HSE06 hybrid DFT gives BaYCuS3(130) surface [Cmcm] (Cu-terminated, with Ba beneath, from the bulk band edges) an IP of 4.58 eV.

r2SCAN with HSE06 band edges predicts that O vacancy in InGa7O12 [P-1] (site 2i at 0.06 0.27 0.04, in the growth that favours it most) (remark: further charges may be stable) has an energy of defect formation with the Fermi level at the gap centre of 0.15 eV.

HSE06 hybrid DFT predicts that the (10-10) surface of SrSbAsO6 [P312] (ending in 2 O over As, from the bulk band edges) has an electron affinity (EA) of 4.73 eV.

r2SCAN meta-GGA gives DyCu4Ag(111) surface [F-43m] (Dy-terminated, with Cu beneath) a work function φ of 3.09 eV.

r2SCAN meta-GGA gives KNa2P3O9(100) surface [P-1] (O-terminated, with KO2 beneath, from the bulk band edges) an electron affinity (EA) of 1.07 eV.

r2SCAN meta-GGA predicts that Nb6SbTe(100) surface [Pm-3] (terminated by half a plane of Nb, with Nb2Sb beneath) has a work function φ of 3.78 eV.

r2SCAN meta-GGA gives the (001) surface of Cu2Sb [P4/nmm] (ending in Sb over Cu) a surface formation energy of 0.49 J/m2.

r2SCAN with HSE06 band edges gives a F vacancy in BaSrCu2Se2F2 [P4mm] a transition level ε(+1/0) measured from the VBM of 1.65 eV and a transition level ε(+1/0) measured down from the CBM of 0.88 eV.